{"formula": "Rb2TaI2Br4", "sg": "Fmmm", "xc": "r2SCAN+rVV10 shifted to the HSE06 gap", "refractive index for 589 nm light polarised parallel to the a-axis": 2.15, "refractive index n along [010] at λ = 589 nm": 2.05, "RI at 589 nm (along c)": 2.17}
{"formula": "Rh2Ni2La3Ge4", "sg": "Immm", "xc": "r²SCAN", "ρλ product along the least favorable axis [×10⁻¹⁶ Ω m²]": 38.9}
{"formula": "CuLi2NaF6", "sg": "R3", "xc": "r²SCAN", "Cu 3d orbital occupancy per atom": 8.7, "barycentre of the filled part of the Cu 3d band referenced to the valence band edge E_v [eV]": -3.02, "F 2p orbital occupancy per atom": 5.7, "barycentre of the filled part of the F 2p band referenced to the valence band edge E_v [eV]": -1.77}
{"formula": "Pt2La5Si2", "sg": "Cmce", "xc": "r²SCAN", "PDOS(E_F) of lanthanum 5d orbitals per eV per atom of La": 1.06, "PDOS(E_F) of lanthanum 4f orbitals per eV per atom of La": 0.11, "PDOS(E_F) of platinum 5d orbitals per eV per atom of Pt": 0.16, "PDOS(E_F) of silicon 3p orbitals per eV per atom of Si": 0.33}
{"formula": "CuAlBr3Cl", "sg": "P1", "xc": "r2SCAN+rVV10", "effective mass of electrons at an angle of 21° to [1−1−1] [m_0]": 0.36, "effective mass of electrons at an angle of 19° to [111] [m_0]": 0.37, "effective mass of electrons at an angle of 12° to [01−1] [m_0]": 0.38}
{"formula": "Na2LiInP2", "sg": "Ibam", "xc": "r2SCAN shifted to the HSE06 gap", "refractive index for 589 nm light polarised parallel to the a-axis": 3.15, "refractive index n along [010] at λ = 589 nm": 3.11, "RI at 589 nm (along c)": 3.40}
{"formula": "NpPtKS3", "sg": "Cmcm", "xc": "r²SCAN", "Drude plasma energy ħΩ_p [eV]": 1.43, "rms band velocity at the Fermi level [×10⁵ m/s]": 2.53, "ρλ [×10⁻¹⁶ Ω m²]": 67.2, "minimum plasma frequency [eV]": 0.02, "ħω_p (max) [eV]": 2.36, "ρλ product along the best axis [×10⁻¹⁶ Ω m²]": 25.3}
{"formula": "Ni15PtZn4", "sg": "P4/mmm", "xc": "r²SCAN", "computed band gap [eV]": 0.00}
{"formula": "V2Cr2MgS8", "sg": "Imm2", "xc": "r²SCAN", "C44 [GPa]": 37.1, "C55 [GPa]": 20.2, "C66 [GPa]": 18.9}
{"formula": "PtCs5As2", "sg": "P6_3/mmc", "xc": "r2SCAN+rVV10", "mean Bader basin volume V_Bader of Cs [Å3]": 40.0, "mean Bader basin volume V_Bader of Pt [Å3]": 33.7, "mean Bader basin volume V_Bader of As [Å3]": 43.8}
{"formula": "PuSc3Li4Se8", "sg": "R-3m", "xc": "r²SCAN", "electron band mass [m_0]": 4.70}
{"formula": "Y3Ga", "sg": "I-4", "xc": "r²SCAN", "magnetisation μ_0M [T]": 0.21, "spin polarization at E_F [%]": 37}
{"formula": "Rh3Hf2Sc2", "sg": "R-3m", "xc": "r²SCAN", "interband ε_2 at 3 eV": 9.7, "interband ε_2 at 5 eV": 13}
{"formula": "Pd3HfMg2", "sg": "Cmmm", "xc": "r²SCAN", "N(E_F) with SOC [per eV per atom]": 0.45}
{"formula": "Cs6AuH3F2", "sg": "C2/m", "xc": "r2SCAN+rVV10", "hole effective mass along the b axis [m_0]": 0.66, "m_h* along c [m_0]": 0.93, "hole effective mass perpendicular to the bc plane [m_0]": 6.0}
{"formula": "Sc3Pd2Cu", "sg": "P-3m1", "xc": "r²SCAN", "zz component of the Cu electric-field-gradient tensor in its principal axis system [×10²¹ V/m²]": 0.14, "η_Q(Cu)": 0.00, "magnitude of e²qQ/h at the Cu site [MHz]": 0.737, "highest nuclear quadrupole resonance frequency of copper [MHz]": 0.368}
{"formula": "CuScSnSe3", "sg": "Pnma", "xc": "r²SCAN", "hole effective mass along the b axis [m_0]": 0.75, "hole effective mass along [100] [m_0]": 2.2, "m_h* along c [m_0]": 2.7}
{"formula": "RhRu3Yb2Si4", "sg": "P-4m2", "xc": "r²SCAN", "cell volume per atom [Å³/atom]": 16.5}
{"formula": "ZnNi12Hf3", "sg": "P4/mmm", "xc": "r²SCAN", "net magnetic moment μ [μB per atom]": 0.07}
{"formula": "Zr4CaN6", "sg": "Cmcm", "xc": "r²SCAN", "energy offset between the first and second valence bands [eV]": 0.00}
{"formula": "IrNiSr2Ge2", "sg": "Ibam", "xc": "r2SCAN+rVV10", "λ at the reflectance dip [nm]": 460, "minimum reflectance of the dip [%]": 30}
{"formula": "Pd8GaSb2", "sg": "Immm", "case": "121Sb Mössbauer spectrum", "xc": "r²SCAN", "Sb Mössbauer isomer shift with respect to InSb [mm/s]": 1.84, "Sb quadrupole interaction eQV_zz [mm/s]": 1.48, "zz component of the Sb electric-field-gradient tensor in its principal axis system [×10²¹ V/m²]": -3.38, "η_Q(Sb)": 0.59}
{"formula": "Pd9Sc2Te", "sg": "P4/mmm", "xc": "r²SCAN", "absorption cross section per particle volume (C_abs/V) for a small sphere immersed in water, 400 to 700 nm [μm²/μm³]": 11, "absorption cross section per particle volume (C_abs/V) for a small sphere immersed in water, 700 to 1350 nm [μm²/μm³]": 4.9}
{"formula": "Rb3TiCl6", "sg": "C2/c", "xc": "r2SCAN+U+rVV10", "m_h* along c [m_0]": 16, "hole effective mass along the b axis [m_0]": 18}